Within r2SCAN+rVV10, a free-standing (001) slab of monoclinic (P21/c) HfO2 with 6 cation layers (Nb,N co-doped 2×1 cell, 1 Nb on Hf and 1 N on O per 53 Å² cell, bare, dopants in the outermost cation layer) (remark: not checked against measurements) is found to have a solution energy (taking up monoclinic NbON and giving off monoclinic HfO2) of -0.188 eV per Nb and a change on doping in the vacuum-level step (face near the dopants minus far face) of 0.00 eV.